β-Si3N4 (P63/m), Hf on Si's site next to Mg on Si's site, charge -1, spin 1/2, about Cs symmetry, nucleus: Mg with 4 N at 1.90 to 2.01 Å, part of the defect, 2.01 Å from the atom with the most spin by PBEsol on HSE06 geometries (remark: the sign means little, as η is near 1) => quadrupole coupling eQVzz/h of ²⁵Mg 12.1 MHz
bare β-Mo2N(001), ordered monolayer of the phosphonic acid C12H27O3P (R-PO(OH)2 → RPO3H* + ½ H2, R = dodecyl), 3.69 molecules per nm², 2 per cell by r2SCAN+rVV10 on rev-vdW-DF2 geometries (remark: not checked against measurements; r2SCAN+rVV10's magnetism here may be an artefact; the uncoated surface has a lower, rebuilt form; protons moved, so the layer isn't quite the equation's product) => reaction energy per molecule (from the uncoated surface and the gas, negative if favourable) -4.34 eV
zinc-blende Ge0.5Si0.5, Cr-for-Ge substitution (Cr(Ge)), ordered cell, 1 × 10²⁰ defects per cm³, each with charge -1 and 3 unpaired electrons, no phonon scattering by free carriers by r2SCAN + T-matrix and Boltzmann transport (remark: this method missed its lab check on dopants that give free carriers; leaves out scattering by the defect's spin or reorientation; rough, as its electronic state depends on the k-points; the real, disordered material conducts heat much less well) => lattice thermal conductivity at 200 K 30.0 W/(m K), lattice thermal conductivity at 400 K 22.6 W/(m K), lattice thermal conductivity at 600 K 18.6 W/(m K)
clean m-HfO2(001), surface Hf atom (bonded to 5 O, and to As of the adsorbate; 0.9 Å below the adsorbate-free surface's top heavy atom) beside intact adsorbed AsH3, at a coverage of 0.95/nm² by HSE06 ΔSCF on r2SCAN+rVV10 geometries (remark: its lab check passed, but had no case like this; the surface is metastable, as it has a lower form; its calibration, in a metal, may not carry over; less sure for a transition metal in a compound) => core-level Hf 4f7/2 binding energy (from the vacuum level of the adsorbate-free surface, calibrated to one measured line) 22.06 eV
gas-phase dissociative electron attachment e⁻ + PtMe3(NH2) → PtMe3⁻ + NH2 by r2SCAN-D4//ωB97X-D3(BJ) (remark: not checked against measurements) => thermochemical threshold energy at 0 K 0.71 eV
bixbyite In2O3 (Ia-3), Mo–N defect pair (Mo(In)–N(O)), q = +1, point group C1 by HSE06 at r2SCAN's lattice => bond length N-Mo (at the defect) 1.757 Å
non-crystalline In-Ga oxide of metal composition In:Ga = 3:1, O atom (bonded to 3 In at 2.05 to 2.10 Å), quenched, defect-free, sample ID 7 by r2SCAN meta-GGA (remark: such values missed their lab check; a learned potential made the glass) => quadrupole coupling C_Q of ¹⁷O 4.47 MHz, field-gradient asymmetry η 0.17
non-crystalline Ga-Zn oxide of metal composition Ga:Zn = 1:5, H atom (of a hydroxyl; nearest O at 1.008 and 1.65 Å; its O has Zn at 1.98 Å (which has 4 O), Zn at 2.02 Å (4 O), Zn at 2.03 Å (4 O)) at interstitial H (charge +1; as a hydroxyl; nearest metals Zn at 2.4 Å, Zn at 2.5 Å, Zn at 2.5 Å, Zn at 2.6 Å and Zn at 2.6 Å) by HSE06 on r2SCAN geometries (remark: such values missed their lab check, which had only other elements; a learned potential made the glass) => quadrupole coupling C_Q of ²H 0.174 MHz, field-gradient asymmetry η 0.03